First-principles data

r2SCAN run on chalcopyrite zinc germanium dinitride, at 300 K finished: median mean free path (MFP) of heat-conducting phonons = 310 nm, median heat-carrier speed = 4.1 km/s, median phonon lifetime (heat-carrying modes) = 74 ps
r2SCAN run on monoclinic AuAsO4 (C2/c), at 600 K finished: median mean free path (MFP) of heat-conducting phonons = 20 nm, median heat-carrier speed = 2.3 km/s, median phonon lifetime (heat-carrying modes) = 8.5 ps
r²SCAN+rVV10 run on K3Bi3HfSe8 (R-3m), at 300 K finished: median mean free path (MFP) of heat-conducting phonons = 13 nm, median heat-carrier speed = 1.6 km/s, median phonon lifetime (heat-carrying modes) = 8.2 ps
r²SCAN+U run on monoclinic Fe2O2(TeO3) (P21/c), at 300 K finished: median mean free path (MFP) of heat-conducting phonons = 59 nm, median heat-carrier speed = 2.8 km/s, median phonon lifetime (heat-carrying modes) = 19 ps
r2SCAN run on CaCu2O4 (Pmna), at 600 K finished: median mean free path (MFP) of heat-conducting phonons = 11 nm, median heat-carrier speed = 3.1 km/s, median phonon lifetime (heat-carrying modes) = 3.8 ps
r²SCAN+U run on CuCrO2 (P63/mmc), at 300 K finished: median mean free path (MFP) of heat-conducting phonons = 170 nm, median heat-carrier speed = 3.8 km/s, median phonon lifetime (heat-carrying modes) = 33 ps
r2SCAN run on MgAs2O6 (P-31m), at 300 K finished: median mean free path (MFP) of heat-conducting phonons = 45 nm, median heat-carrier speed = 4.3 km/s, median phonon lifetime (heat-carrying modes) = 10 ps
r2SCAN run on Hf2FeNiBi2 (I-42d), at 300 K finished: median mean free path (MFP) of heat-conducting phonons = 47 nm, median heat-carrier speed = 2.1 km/s, median phonon lifetime (heat-carrying modes) = 20 ps
r2SCAN run on orthorhombic hafnium(IV) oxide (Pbca), at 300 K finished: median mean free path (MFP) of heat-conducting phonons = 41 nm, median heat-carrier speed = 2.9 km/s, median phonon lifetime (heat-carrying modes) = 13 ps
r2SCAN run on Cr (Pm-3n), at 300 K finished: median mean free path (MFP) of heat-conducting phonons = 86 nm, median heat-carrier speed = 3.3 km/s, median phonon lifetime (heat-carrying modes) = 26 ps
r2SCAN run on trigonal InGeO3 (P-31m), at 600 K finished: median mean free path (MFP) of heat-conducting phonons = 91 nm, median heat-carrier speed = 3.1 km/s, median phonon lifetime (heat-carrying modes) = 27 ps
r2SCAN run on rhombohedral Mg4GeSi (R-3m), at 300 K finished: median mean free path (MFP) of heat-conducting phonons = 24 nm, median heat-carrier speed = 3.3 km/s, median phonon lifetime (heat-carrying modes) = 7.0 ps
r2SCAN run on TaRuSb (F-43m), at 600 K finished: median mean free path (MFP) of heat-conducting phonons = 26 nm, median heat-carrier speed = 2.5 km/s, median phonon lifetime (heat-carrying modes) = 9.5 ps
r2SCAN run on Ge2ON2 (Imm2), at 300 K finished: median mean free path (MFP) of heat-conducting phonons = 130 nm, median heat-carrier speed = 4.0 km/s, median phonon lifetime (heat-carrying modes) = 28 ps
r2SCAN run on CrVO4-type indium orthophosphate, at 600 K finished: median mean free path (MFP) of heat-conducting phonons = 22 nm, median heat-carrier speed = 3.2 km/s, median phonon lifetime (heat-carrying modes) = 6.1 ps
r2SCAN run on trigonal magnesium carbonate (P321), at 300 K finished: median mean free path (MFP) of heat-conducting phonons = 19 nm, median heat-carrier speed = 4.2 km/s, median phonon lifetime (heat-carrying modes) = 4.4 ps